Crystal; Symmetry; Method; Remark; E_form [eV atom⁻¹]; observed
D022 TaAl3; I4/mmm, tetragonal; GGA-PBE; -; -0.32; formation enthalpy -26.1 kcal/mol (298 K)
orthorhombic SiO2; Pna21, orthorhombic; WC; -; -2.78; SiO2 (alpha quartz, P3121): formation enthalpy -910.94 kJ/mol
GeZrN2; P-6m2; GGA-PBEsol; -; -0.48; -
tetragonal MgZn4Se2Te3; I-4m2, tetragonal; RPBE; -; -0.63; -
W2GeSi3; Cm; PET-MAD-S 1.6 (machine-learned potential); -; -0.18; -
trigonal La2ScIn9; P-3m1, trigonal; r2SCAN meta-GGA; doubtful: it includes the strain energy of another functional's geometry; -0.51; -
orthorhombic InAlPAs; Pmm2, orthorhombic; PET-MAD-S 1.6 (machine-learned potential); -; -0.51; -
monoclinic Ge3Bi2Se3Te3; C2/m, monoclinic; r2SCAN meta-GGA; doubtful: it includes the strain energy of another functional's geometry; -0.07; -
monoclinic PbGeSi10; Cm, monoclinic; r2SCAN meta-GGA; -; 0.13; -
monoclinic TiTaGe2Si2; C2, monoclinic; DFT-LDA; doubtful: it includes the strain energy of another functional's geometry; -0.49; -
tetragonal Ti3Nb2Al11; P4mm, tetragonal; GGA-PBEsol; -; -0.40; -
monoclinic CSi2O6; C2, monoclinic; PBEsol+D3(BJ); doubtful: it includes the strain energy of another functional's geometry; -2.18; -
monoclinic TeMoN3F3; Cm, monoclinic; MS2; doubtful: it includes the strain energy of another functional's geometry; -0.69; -
hexagonal MoAs; P63/mmc, hexagonal; DFT-LDA; doubtful: it includes the strain energy of another functional's geometry; -0.29; -
monoclinic HfSnTi2O8; P2, monoclinic; MACE-MPA-0 (machine-learned potential); -; -2.95; -
T1-phase NaNbO3; -; WC; doubtful: it includes the strain energy of another functional's geometry; -2.57; NaNbO3 (rhombic, Pbcm): formation enthalpy -1325 kJ/mol, or -2.747 eV/atom (298 K)